DFT results

In-Ga-O in the amorphous phase (In:Ga at. ratio 1:5), O atom (bonded to 2 In and 2 Ga at 1.88 to 2.33 Å), defect-free, quenched sample 4 by LAK on r²SCAN geometries (remark: such values missed their lab check; a learned potential made the glass; the sign means little, as η is near 1) -> ¹⁷O quadrupole coupling C_Q (eQV_zz/h) -2.25 MHz
Ga-Zn-O in the amorphous phase (Ga:Zn at. ratio 2:1), O atom (bonded to 2 Ga and 1 Zn; 3.66 Å from the defect) at an O vacancy holding one H (charge +1; as H on metal; the missing O was bonded to 3 Ga; nearest metals Ga at 1.6 Å, Ga at 2.7 Å, Ga at 3.2 Å, Ga at 3.4 Å and Zn at 3.4 Å) by LAK on r²SCAN geometries (remark: such values missed their lab check; a learned potential made the glass; the sign means little, as η is near 1) -> ¹⁷O quadrupole coupling C_Q (eQV_zz/h) -4.34 MHz
In-Ga-O in the amorphous phase (In:Ga at. ratio 1:2), O atom (bonded to 2 Ga; 2.85 Å from the defect) at interstitial H (charge -1; as H on metal; nearest metals Ga at 1.5 Å, In at 2.7 Å, Ga at 2.8 Å, Ga at 3.5 Å and Ga at 3.6 Å) by LAK on r²SCAN geometries (remark: such values missed their lab check; a learned potential made the glass; usually not the lowest form at this charge; includes a lasting rearrangement of the glass; the sign means little, as η is near 1) -> ¹⁷O quadrupole coupling C_Q (eQV_zz/h) 4.61 MHz
In-Zn-O in the amorphous phase (In:Zn at. ratio 1:3), O atom (bonded to 2 In and 3 Zn; to 1 In and 3 Zn without the defect; 3.81 Å from the defect) at interstitial H (charge -1; as a hydroxyl; nearest metals In at 2.6 Å, Zn at 2.7 Å, In at 2.7 Å, Zn at 2.9 Å and Zn at 2.9 Å) by HSE06 on r²SCAN geometries (remark: such values missed their lab check; a learned potential made the glass; it may ionize in a larger cell; metals trap two of the electrons, and in HSE06 such forms are almost never as stable as charge +1; includes a lasting rearrangement of the glass) -> ¹⁷O quadrupole coupling C_Q (eQV_zz/h) -2.87 MHz
amorphous oxide with a metal composition of In:Ga:Zn = 1:3:6, O atom (bonded to 4 Zn; 3.57 Å from the defect) at an O vacancy (charge 0; the missing O was bonded to 1 Ga and 3 Zn; nearest metals Zn at 1.5 Å, Ga at 1.6 Å, Zn at 2.0 Å, Zn at 2.7 Å and Zn at 3.5 Å) by LAK on r²SCAN geometries (remark: such values missed their lab check; a learned potential made the glass) -> ¹⁷O quadrupole coupling C_Q (eQV_zz/h) -1.83 MHz
amorphous In-Ga-Zn oxide (In:Ga:Zn = 2:3:1), O atom (bonded to 1 In and 2 Ga at 1.86 to 2.08 Å), defect-free, quenched sample 6 by r²SCAN with semicore states (remark: such values missed their lab check; a learned potential made the glass) -> ¹⁷O quadrupole coupling C_Q (eQV_zz/h) 5.43 MHz
In-Ga-O in the amorphous phase (In:Ga at. ratio 2:1), O atom (bonded to 3 Ga; 3.58 Å from the defect) at interstitial H (charge -1; as a hydroxyl; nearest metals Ga at 2.3 Å, In at 2.4 Å, In at 2.5 Å, In at 2.7 Å and In at 2.8 Å) by HSE06 on r²SCAN geometries (remark: such values missed their lab check; a learned potential made the glass; it may ionize in a larger cell; metals trap two of the electrons, and in HSE06 such forms are almost never as stable as charge +1) -> ¹⁷O quadrupole coupling C_Q (eQV_zz/h) 6.15 MHz
In-Zn-O in the amorphous phase (In:Zn at. ratio 5:1), O atom (bonded to 3 In and 1 Zn; 3.87 Å from the defect) at interstitial H (charge -1; as H on metal; nearest metals In at 1.8 Å, Zn at 1.9 Å, In at 2.8 Å, Zn at 2.9 Å and In at 2.9 Å) by HSE06 on r²SCAN geometries (remark: such values missed their lab check; a learned potential made the glass; usually not the lowest form at this charge) -> ¹⁷O quadrupole coupling C_Q (eQV_zz/h) 1.70 MHz
amorphous Ga-Zn oxide (Ga:Zn = 1:1), O atom (bonded to 2 Ga and 1 Zn; 3.49 Å from the defect) at an O vacancy holding one H (charge +1; as H on metal; the missing O was bonded to 1 Ga and 2 Zn; nearest metals Zn at 1.7 Å, Zn at 2.0 Å, Ga at 2.9 Å, Ga at 3.0 Å and Ga at 3.4 Å) by HSE06 on r²SCAN geometries (remark: such values missed their lab check; a learned potential made the glass) -> ¹⁷O quadrupole coupling C_Q (eQV_zz/h) 4.79 MHz
amorphous In-Ga-Zn oxide (In:Ga:Zn = 1:4:1), O atom (bonded to 1 In and 2 Ga; 3.69 Å from the defect) at interstitial H (charge -1; as H on metal; nearest metals Ga at 1.8 Å, In at 1.9 Å, Ga at 2.2 Å, Ga at 3.2 Å and Ga at 3.3 Å) by HSE06 on r²SCAN geometries (remark: such values missed their lab check; a learned potential made the glass; usually not the lowest form at this charge; includes a lasting rearrangement of the glass) -> ¹⁷O quadrupole coupling C_Q (eQV_zz/h) 4.17 MHz
Ga-Zn-O in the amorphous phase (Ga:Zn at. ratio 1:2), O atom (bonded to 1 Ga and 2 Zn; 2.64 Å from the defect) at an O vacancy holding one H (charge +1; as H on metal; the missing O was bonded to 1 Ga and 2 Zn; nearest metals Ga at 1.7 Å, Zn at 2.0 Å, Zn at 2.1 Å, Ga at 3.0 Å and Zn at 3.4 Å) by HSE06 on r²SCAN geometries (remark: such values missed their lab check; a learned potential made the glass; the sign means little, as η is near 1) -> ¹⁷O quadrupole coupling C_Q (eQV_zz/h) 3.91 MHz
amorphous oxide with a metal composition of In:Ga:Zn = 3:2:1, O atom (bonded to 1 In and 3 Zn; 3.93 Å from the defect) at interstitial H (charge -1; as H on metal; nearest metals Zn at 1.8 Å, In at 1.9 Å, Ga at 2.6 Å, Ga at 3.0 Å and In at 3.0 Å) by LAK on r²SCAN geometries (remark: such values missed their lab check; a learned potential made the glass; usually not the lowest form at this charge) -> ¹⁷O quadrupole coupling C_Q (eQV_zz/h) -2.02 MHz